Calculated properties

DFT-r2SCAN run on W₈Ti (space group I4/mmm, #139) finished: volume per atom = 16 Å³/atom
DFT-HSE06 run on HfNbSe2Te2 (space group C2/m), +1% biaxial strain in the (100) plane, other dimensions held finished: density of states within about 0.2 eV of the Fermi energy = 0.314 states/eV per atom
DFT (LDA) run on dipotassium peroxide (space group P6₃/mmc, #194) finished: average electron effective mass = 1.13 mₑ
DFT-PBEsol run on Mo₅CrTa₆ (space group Immm, #71), under biaxial strain of +1.5% in the (010) plane finished: density of states within about 0.4 eV of the Fermi energy = 0.811 states/eV per atom, energy relative to the unstrained structure = 9.292 meV atom⁻¹, average in-plane stress (tensile positive) = 6.136 GPa